DFT results

Q: What does r2SCAN+rVV10 give for the reaction O-Sn(iPr)(NMe2)2* + NH3 → O-Sn(iPr)(NH2)(NMe2)* + HNMe2 (co-reactant's ligand exchange; following O-H* + Sn(iPr)(NMe2)3 → O-Sn(iPr)(NMe2)2* + HNMe2; the grafted Sn is bonded to one O of the surface) on hydroxylated α-cristobalite SiO2(101) (single silanols, 4.9 OH/nm²) (lateral cell size 1.63 nm²) (remark: the saddle covers only part of the step)?
A: The outward dipole change Δμ per cell (TS − initial surface) is 0.00 e Å.

Q: What does r2SCAN+rVV10 give for the etch step (*Si)SiI3 → *SiI + SiI2(g) (SiI2 leaving; once the site has reacted with 2 HI) on Si(100)-(2×1):H with one H per dimer atom (1.18 nm² slab model) (remark: may include the relief of strain in an etched pit)?
A: The post-reaction outward dipole of the simulation cell minus that of the pre-reaction surface (any gas-phase product excluded) is 0.06 e Å.